Simulation summary

Zn2AuAgCo4 [P2/m, monoclinic], 1/1 superlattice; SCAN; DOS near EF (about ±0.4 eV): 0.555 states/eV per atom; electron spin polarization in an energy window around EF: -50.41 %; maximum local spin moment: 1.880 Bohr magnetons
NbMoS4 [Cm]; optB88-vdW (remark: doubtful); DOS near EF (about ±0.4 eV): 0.460 states/eV per atom
TaVNb2N4 [Pmm2], 1 + 1 superlattice; LDA; DOS near EF (about ±0.4 eV): 0.144 states/eV per atom
Al2In4PNSb4 [P-4m2, tetragonal], 1/1 superlattice; PBE+SOC; DOS near EF (about ±0.4 eV): 0.141 states/eV per atom
TaMo2 [Fmmm]; PBEsol; DOS near EF (about ±0.4 eV): 0.546 states/eV per atom
Ni3Co3N2 [P321, trigonal], 1/1 superlattice; PBE; DOS near EF (about ±0.4 eV): 0.995 states/eV per atom; electron spin polarization in an energy window around EF: -27.53 %; maximum local spin moment: 0.688 Bohr magnetons
InSc2 [P6_3/mmc, hexagonal]; PBE (remark: doubtful); DOS near EF (about ±0.4 eV): 1.131 states/eV per atom
CoFe2Mn [Pmmm, orthorhombic]; MS2; DOS near EF (about ±0.4 eV): 0.595 states/eV per atom; electron spin polarization in an energy window around EF: 57.92 %; maximum local spin moment: 3.033 Bohr magnetons